beta-Ga2O3 [C2/m], Pd on Ga's site, charge 0, spin 1/2, on the Ga site with 6 O at a mean 2.00 Å, about C1 symmetry, nucleus: Pd with 6 O at 2.00 to 2.23 Å, part of the defect and with the most spin / PBEsol on HSE06 geometries (remark: transition-metal guests' couplings missed their lab check; the orbital term is left out, and may be large) / axial ¹⁰⁵Pd hyperfine coupling b (A∥ = a + 2b) -35.1 MHz
baddeleyite (zirconium dioxide), Pd_Zr, charge +1, spin 1/2, about C1 symmetry, nucleus: Pd with 6 O at 1.94 to 2.11 Å, part of the defect, 2.0 Å from the atom with the most spin / PBEsol on HSE06 geometries (remark: transition-metal guests' couplings missed their lab check; a lower, rearranged state exists; the orbital term is left out, and may be large) / axial ¹⁰⁵Pd hyperfine coupling b (A∥ = a + 2b) 10.2 MHz